First-principles data

BaOsSi (P4/nmm) / vdW-DF3-opt2 / net magnetic moment μ: 0.00 μB per atom
Mg3ZnTe4 (P-43m), (331) surface / r2SCAN+rVV10 / surface formation energy: 0.55 J m-2
BaGa₂SiSe₆ (P1) / r2SCANh / V/N: 26.9 Å³ per atom
Ti₄Ni₂O (Fd-3m) / r2SCAN / D_calc: 6.01 g/cm³ / E_compound − E_competing phases: -66 meV atom⁻¹ / cohesive energy per atom: 5.56 eV per atom / DOS at the Fermi level: 0.64 per eV per atom
Cu₂HgIn₂S₅ (Cm) / r2SCAN (remark: without scattering by electrons) / κ_ph,a (300 K, r2SCAN BTE): 1.26 W/mK / r2SCAN lattice thermal conductivity κ_L in the b direction at room temperature from the phonon Boltzmann equation: 2.23 W/mK / lattice thermal conductivity along the c axis at room temperature (BTE, r2SCAN): 1.15 W/mK / κ_L (avg., isotopically pure, 300 K, r2SCAN-BTE): 1.55 W/mK / maximum directional lattice thermal conductivity at room temperature from the Boltzmann transport equation with r2SCAN: 2.23 W/mK
CsAuCl4 (C2/c), (111) surface / r2SCAN+rVV10 / surface formation energy: 0.14 J m-2
Ba₂SbCl (R-3m) / HSEsol (remark: without LO-TO splitting) / highest optical phonon frequency at Γ: 125 1/cm
MgSnSb2 (I-42d) / r2SCAN+rVV10 with the gap of HSE06, with independent particles / film extinction coefficient at 193 nm: 2.30 / index of refraction of the film at 193 nm: 1.04 / film thickness required to reach an optical density of 3 at 193 nm: 49 nm
Sr₂GeO₄ (Fd-3m) / HSE06 / calculated band-gap energy: 3.06 eV
RuZn₅ (Immm) / linear response in r2SCAN / λ_ep (r2SCAN): 0.32
AgCd₂AlS₄ (Pmn2₁) / r2SCAN / B_0: 64 GPa
Ga₄SnS₈ (R3m) / HSEsol / calculated smallest direct gap: 1.66 eV / calculated SOC-corrected band gap: 1.51 eV / D_calc: 4.26 g/cm³ / E_compound − E_competing phases: 89 meV atom⁻¹